DFT results

According to r2SCAN+rVV10, the etch step (*Si)GeF3 + HF(g) → *SiH + GeF4(g) (HF breaking the last Ge-Si back bond; once the site has reacted with 2 HF) on Si0.5Ge0.5(100)-(2×1), with one H on each dimer atom (at the Ge that starts bonded to F at 1.73, F at 1.75, F at 1.75 and Si at 2.39 Å, whose 2.39 Å bond breaks, 1.22 nm² cell) (remark: one random arrangement of the alloy) has a Ge-F distance at the transition state (a bond that the reaction forms) of 2.00 Å, a Si-H distance at the transition state (a bond that the reaction forms) of 1.76 Å, a scissile F–H bond length in the transition structure of 1.32 Å, a scissile Ge–Si bond length in the transition structure of 2.68 Å and a lower bound on the wavenumber of the unstable (imaginary) mode at the TS of 1066 cm^-1.